Calculated properties

compound	symmetry	system	theory	remark	result
gaseous PdOF	-	name: fluorooxopalladium	B2GP-PLYP-D3(BJ)//ωB97X-D3(BJ)	not checked against measurements	IE_v 11.51 eV; adiabatic ionization energy 11.40 eV; vertical electron affinity (VEA) 3.26 eV; adiabatic electron affinity 3.33 eV; vertical photodetachment energy of the anion 3.48 eV
Si	Fd3̄m	ordered alloy formed by replacing 1 out of every 32 Si atoms with B, charge-neutral Si₃₁B cell with I4̄3m symmetry, under [111] uniaxial tensile stress, remaining stresses zero	r2SCAN	-	ε_trans along [11̄0] at ε_axial = +1% -0.2 %; ε_trans along [11̄0] at ε_axial = +2.5% -0.5 %; ε_trans along [11̄0] at ε_axial = +5% -0.9 %; ε_trans along [11̄0] at ε_axial = +7.5% -1.2 %; ε_trans along [11̄0] at ε_axial = +10% -1.4 %; ε_trans along [11̄0] at ε_axial = +12.5% -1.6 %
cubic TiN	Fm3̄m	Au diffusing by the vacancy mechanism, substitutional on the N site, paired with V_N	r2SCAN	not checked against measurements; activation energies built on it missed their lab check	migration energy for three-dimensional diffusion 3.51 eV; energy of the highest solute–vacancy exchange transition state above the lowest-energy solute–vacancy pair 2.25 eV
cubic Cu	Fm3̄m	(001) surface orientation, [110] transport direction, no grain boundaries, purely diffuse surface scattering	r2SCAN + a Boltzmann size-effect model	not checked against measurements	square-wire resistivity at 295 K and 5 nm linewidth 10.8 μΩ cm; square-wire resistivity at 295 K and 10 nm linewidth 6.51 μΩ cm; square-wire resistivity at 295 K and 20 nm linewidth 4.23 μΩ cm
polar orthorhombic (Pca21) ZrO2 with Gd on 3.12% of the cation sites and Ta on 3.12% of the cation sites	-	stress-free, one quasi-random Zr30GdTaO64 cell, uniform polarization reversal through the tetragonal structure	r2SCAN+rVV10	this method missed its lab check; real films switch at far lower fields	E_c,int from the path's maximum slope, forward direction 10.1 MV/cm; intrinsic coercive field from the maximum slope of the switching path, backward 10.3 MV/cm
OH⁻ attack on a Si(NH₂)₃-NHSi(CH₃)₃ cluster representing SiCN with Si–N bond rupture in aqueous medium	-	plus 3 explicit H2O, etchant conc. 1 M, proceeding associatively	LC-ωPBE-D3(BJ)/SMD//B3LYP-D4	this method missed its lab check; ωB97M-V's Si-N barriers are far below those from measured etch rates	activation free energy at 25 °C (largest rise from the reactants or any earlier minimum) 77.8 kJ mol⁻¹; per-bond log10 TST rate (rate in s⁻¹) for 1 M etchant at T = 25 °C -0.8
the gas-phase reaction [Pb(NMe2)2]2 → 2 Pb(NMe2)2	-	-	a collision-limit estimate on ωB97M(2)//PBE0-D3(BJ)	not checked against measurements	log10 of the upper-bound first-order rate constant (s⁻¹) in the high-pressure limit at 200 °C 3.8; log10 of the upper-bound first-order rate constant (s⁻¹) in the high-pressure limit at 300 °C 6.7; log10 of the upper-bound first-order rate constant (s⁻¹) in the high-pressure limit at 400 °C 8.7
yttrium-doped zinc blende Ga₀.₇₅Sc₀.₂₅N, 4.17 at.% on the cation sublattice	-	cell and ions relaxed to zero stress, single Ga₃₄Sc₁₂Y₂N₄₈ SQS cell	LDA	not checked against measurements	energy relative to the wurtzite-type (B4) structure 59.4 meV per formula unit
the reaction HCl* → Cl* + H* on Mo(110) precovered with 8.9 Cl per nm²	-	1.12 nm² cell	optB88-vdW//rev-vdW-DF2	the same calculation in rev-vdW-DF2 missed its lab check on clean surfaces' barriers; the layer rearranges into a higher form than its reference, and a lower one may exist; the barrier may be too high, as the path starts above the reactants' lowest state	E_a of the reverse step, with the products adsorbed apart as the reference 1.33 eV
Si₃Ge (space group P-4m2) in which In replaces 1.04% of the Si atoms (3.8×10²⁰ cm⁻³)	-	ordered alloy, periodic array of neutral dopants, site beside 2 Si and 2 Ge, at the undoped r2SCAN lattice, site symmetry mm2, no spin-orbit coupling	TASK on r2SCAN geometries	not checked against measurements; another form is close in energy, and other methods may prefer it	dopant-induced energy shift of the lowest-lying state split from the valence-band edge -0.436 eV; SW of the lowest VBM sublevel 9 %; energy of the second-lowest VBM-derived level in the doped crystal relative to the undoped VBM 0.110 eV; VBM spectral weight (second split component from the bottom) 44 %; shift on doping of the third-lowest level into which the valence band edge splits 0.157 eV; spectral weight of the third-lowest level into which the valence band edge splits 41 %
cyclo[C(CH3)CH2CH2CHCH] adsorbed on Sc/Si-terminated ScSi(010) (axes c < a < b)	-	-	rev-vdW-DF2	the program warned about an electronic state	minimum adsorbate–surface C–Sc distance 2.45 Å; d_max(C-C) within the adsorbate 1.55 Å
amorphous SiO₂ surface with 4.1 OH groups per nm²	-	band of the rock of CH3 bonded to Si (the highest in wavenumber of 3 such; 2 modes per cell) at the reacting site after the step O-H* + O-SiMe2(NMe2)* → (O)2SiMe2* + HNMe2 (earlier: SiMe2(NMe2)2 binds at O-H and loses NMe2 as HNMe2), 1.5 nm² supercell	r2SCAN+rVV10	such values missed their lab check in r2SCAN+rVV10; one small patch, and a learned potential made the glass; the product may have lower forms	intensity-weighted band center in the harmonic approximation 876 cm⁻¹
sinoite (Si₂N₂O)	-	Hᵢ–F_O, lowest formation energy configuration for each q	HSE06	not checked against measurements	hydrostatic strain-induced shift in formation energy for charge state q = -2 at ΔV/V = -1.5%, with E_F at the valence band maximum 51 meV; hydrostatic strain-induced shift in formation energy for charge state q = -2 at ΔV/V = +1.5%, with E_F at the valence band maximum -22 meV; formation energy at -2% (001) biaxial strain relative to the unstrained crystal, charge state -2, Fermi level at the valence band maximum 58 meV; formation energy at +2% (001) biaxial strain relative to the unstrained crystal, charge state -2, Fermi level at the valence band maximum 59 meV; formation energy relative to the unstrained crystal at -1% strain under [100] uniaxial stress, charge -2, Fermi energy at the valence band edge -10 meV; formation energy relative to the unstrained crystal at +1% strain under [100] uniaxial stress, charge -2, Fermi energy at the valence band edge -1 meV
an isolated pair of neutral Li and Ta atoms	-	lowest electronic state found, positive if the Ta end is positive	scalar-relativistic r2SCAN	-	dipole moment with the atoms 0.9 Å apart 1.91 D; dipole moment with the atoms 1 Å apart 1.68 D; dipole moment with the atoms 1.1 Å apart 1.33 D; dipole moment with the atoms 1.2 Å apart 0.91 D; dipole moment with the atoms 1.3 Å apart 0.45 D; dipole moment with the atoms 1.4 Å apart -0.01 D
the gas-phase reaction In(Me-amd) → In + Me-amd	-	Me-amd: N,N'-dimethylacetamidinato	a collision-limit estimate on ωB97M(2)//PBE0-D3(BJ)	not checked against measurements; spin-orbit coupling is treated only roughly	log10 of the upper-bound first-order rate constant (s⁻¹) in the high-pressure limit at 200 °C -19.2; log10 of the upper-bound first-order rate constant (s⁻¹) in the high-pressure limit at 300 °C -13.0; log10 of the upper-bound first-order rate constant (s⁻¹) in the high-pressure limit at 400 °C -8.7
gaseous Ag(allyl)	-	name: (allyl)silver	ωB97M-V//ωB97X-D3(BJ)	not checked against measurements	IE_v 7.42 eV; adiabatic ionization energy 6.96 eV; vertical electron affinity (VEA) 0.61 eV; adiabatic electron affinity 0.73 eV; vertical photodetachment energy of the anion 0.75 eV
ScF₃(100) (5-fold-coordinated site)	-	ligand transfer F* + SiCl2(CH3)2 → Cl* + SiFCl(CH3)2, which hands Cl to a top Sc atom (originally bonded to 5 F), surface unit cell of 1.62 nm²	r2SCAN+rVV10	-	ΔE_ZPE for the barrier measured from the adsorbed state 0.04 eV; ΔZPE of the transition state relative to the separated reactants 0.08 eV; zero-point correction to the adsorption energy before reaction 0.04 eV; difference in zero-point vibrational energy between the separated products and the separated reactants 0.01 eV
gas-phase dissociative ionization e⁻ + Rh(Me-amd)(C2H4)2 → Rh(Me-amd)(C2H4)⁺ + C2H4 + 2 e⁻	-	Me-amd: N,N'-dimethylacetamidinato	r2SCAN-D4//ωB97X-D3(BJ)	not checked against measurements	thermochemical threshold E_th(0 K) 8.06 eV
bare Cu(111) as against amorphous TiO₂ with 4.1 × 10¹⁴ OH/cm²	-	initial uptake of HfCl4 after the inhibitor acetylacetone (enol) (100 Pa; a layer with a one-molecule gap in each cell wherever it stays), precursor pressure of 10 Pa	transition-state theory on r2SCAN+rVV10 (no better than guessing on published processes)	this method missed its lab check on sticking probabilities; first steps on ideal surfaces, not a film's selectivity; one patch of a glass that a learned potential made; this approach missed its lab check on selectivity; uptake on Cu(111) may be too high	orders of magnitude by which uptake on Cu(111) is faster than on TiO₂ at 150 °C 0.0
w-GaN:Lu with Lu at 33.3% of cation sites	-	zero stress, single Ga₃₂Lu₁₆N₄₈ SQS, monodomain state	HSE06	not checked against measurements	second-order elastic constant C11 261 GPa; second-order elastic constant C12 129 GPa; second-order elastic constant C13 118 GPa; second-order elastic constant C33 224 GPa; second-order elastic constant C44 73 GPa
orthorhombic HfAs₂	Pnma	geometry optimized at the r²SCAN level, axis convention b < a < c	r2SCAN + Boltzmann transport with a constant mean free path	this method missed its lab check; a component's sign depends on the scattering that is assumed; the bands' parts of the mean Hall coefficient nearly cancel, so unequal scattering could change even its sign; so anisotropic that a polycrystal's value can lie far from the mean	low-field ordinary Hall constant at 295 K for a field applied along the a direction (positive if hole-like) 59.3 ×10⁻¹⁰ m³/C; ordinary low-field Hall coefficient R_H for B ∥ b at 295 K (negative for electrons) -55.0 ×10⁻¹⁰ m³/C; initial slope dρ_H/dB of the ordinary Hall resistivity at 295 K for B ∥ c (negative if electron-like) -2.28 ×10⁻¹⁰ m³/C; ordinary ⟨R_H⟩ (295 K, B → 0, orientation average) 0.689 ×10⁻¹⁰ m³/C
beta-Si3N4	P63/m	Mn on Si's site	DD-RSH-CAM	this method missed its lab check	lowest charge state that is stable -2 e
Mo at the coincidence interface of Ru(0001) with β-Si₃N₄(0001)	-	interfacial solute density of one atom per 1.58 nm², 25:3 surface cells in coincidence at 30°, Si₃N₄ side strained by 2.6% and 2.6%	PBEsol	the same calculation in r2SCAN missed its lab check; an idealized interface, with no sites tried inside the Si3N4; includes a transfer of charge that parted faces wouldn't have	ΔW_sep per solute atom (Rice-Wang), solute on the Si₃N₄ fracture surface, negative for embrittlement 2.51 eV
EtCOOH adsorbed on 4H-SiC(0001), with one OH on each top Si atom	-	molecular adsorption, coverage 1.02 nm⁻²	r2SCAN+rVV10	an idealized termination	total Bader charge summed over the adsorbate atoms, net of nuclear charge -0.01 e; shift in the local vacuum level above the surface upon adsorption -0.18 eV
one K atom on free-standing nanoporous graphene with a pore made by removing one carbon hexagon, its 6 rim atoms replaced by O	-	-	HSE06+rVV10 on r2SCAN+rVV10 geometries	the same calculation in r2SCAN+rVV10 missed its lab check	binding energy at the most stable site, relative to the free atom (positive = bound) 2.31 eV; energy at the most stable site relative to an adatom on the pristine sheet -0.97 eV
rhombohedral Pb₂ZrTiO₆	R3m	point defect As_Pb, substitutional site 3a, coordination number 9 with O ligands, mean bond length at the site 2.77 Å	r2SCAN	this charge state isn't settled	As–O nearest-neighbour bond length for charge -1 1.88 Å; As displacement from the ideal lattice site, charge state -1 0.55 Å
aqueous [Fe(C₆H₄O₂)(H₂O)₄] complex	-	octahedral, quintet, ligand bound by 2 phenolic O; ligand, in any protonation state: catecholate	ωB97M-V/SMD//B3LYP-D4 with no outer waters	-	q_IAO(Fe) 1.39 e; intrinsic atomic orbital charge on the catecholate ligand -1.69 e; IAO group charge averaged over the water ligands 0.07 e; IAO charge on the most positive H 0.430 e; atomic spin population of iron 3.76
gas-phase dissociative ionization e⁻ + SiH3CH2SiH2Me → CH3SiH2CH2SiH2 + H⁺ + 2 e⁻	-	parent molecule: 1,3-disilabutane	CCSD(T)//ωB97X-D3(BJ)	not checked against measurements	thermochemical threshold E_th(0 K) 17.49 eV
the aqueous equilibrium [TiF5(OH)]²⁻ + HF ⇌ [TiF6]²⁻ + H2O	-	-	ωB97M-V/SMD//B3LYP-D4 with 12 explicit outer waters plus a DLPNO-CCSD(T) correction found without them	not checked against measurements, and ωB97M-V/SMD's mean absolute error on binding constants is 1.8 log units	log K value for the reaction at 25 °C 5.9
amorphous In-Ga-Zn-O (In:Ga:Zn = 1:3:2)	-	Ga atom (bonded to 4 O; 3.81 Å from the defect) at interstitial H (charge +1; as a hydroxyl; nearest metals Ga at 2.4 Å, In at 2.7 Å, In at 2.7 Å, Ga at 3.0 Å and Zn at 3.3 Å)	LAK on r2SCAN geometries	such values missed their lab check; a learned potential made the glass	⁷¹Ga QCC (C_Q) 11.6 MHz
amorphous In-Zn mixed oxide with a molar In-to-Zn ratio of 1:1	-	In atom (bonded to 5 O; to 4 O without the defect; 2.72 Å from the defect) at interstitial H (charge -1; as a hydroxyl; nearest metals In at 2.7 Å, In at 2.7 Å, In at 2.9 Å, In at 3.1 Å and Zn at 3.1 Å)	r2SCAN	not checked against measurements; a learned potential made the glass; it may ionize in a larger cell; metals trap two of the electrons, and in HSE06 such forms are almost never as stable as charge +1; includes a lasting rearrangement of the glass; without the cell's charged background, about 0.2 eV higher per unit of positive charge; with the core hole its sign may differ	In 1s binding energy shift in the initial-state approximation, relative to the In mean in the pristine film 0.04 eV; ΔE_B(In 1s, initial state) with respect to the same site in the defect-free cell -0.20 eV
first transition state in the aqueous cleavage of the Si-O bond of Si(OSiH3)2(CH3)-OSiH3 (a cluster model of a low-k organosilicate) by HO2⁻ (keeping its O-O bond)	-	3 further explicit waters, etchant at 1 mol/L, associative path; at this point: Si-O forms	B3LYP-D4/C-PCM	-	length of the Si–O bond to the leaving group 1.634 Å; absolute value of the imaginary frequency 74 cm⁻¹; internuclear distance of the nascent Si–O bond 2.607 Å; angle between the incoming and leaving groups at the reaction center 81 °